DFT results

PBEsol run on Ga2AlAs3 [Imm2], +1% biaxial strain in the (001) plane finished: computed minimum direct energy gap = 0.754 eV
HSE06 run on GeSnS2Se2, sheet, on the lattice of ZrSnS2Se2 finished: computed minimum direct energy gap = 1.455 eV
PBE run on ordered Ge₀.₅Si₀.₅O₂ [No. 65], under uniaxial strain of +2% in the [100] direction, other dimensions fixed finished: computed minimum direct energy gap = 2.512 eV
HSE06@PBE run on cesium potassium magnesium selenide CsKMgSe₂ [No. 115], under an applied pressure of 1.5 GPa finished: computed minimum direct energy gap = 2.864 eV
revTPSS run on tetragonal lead titanate, (001) biaxial strain, ε = +0.8% finished: computed minimum direct energy gap = 1.740 eV
rev-vdW-DF2 run on ordered GeS₀.₅Se₀.₂₅Te₀.₂₅ [No. 6], (001) biaxial strain, ε = -1% finished: computed minimum direct energy gap = 0.689 eV
PBE run on ordered InSe₀.₅S₀.₅, ultrathin sheet, in-plane strain: +2.4%, biaxial finished: computed minimum direct energy gap = 1.351 eV
PBE0 run on copper scandium aluminum oxide Cu₃Sc₂AlO₆ [No. 12] finished: computed minimum direct energy gap = 4.477 eV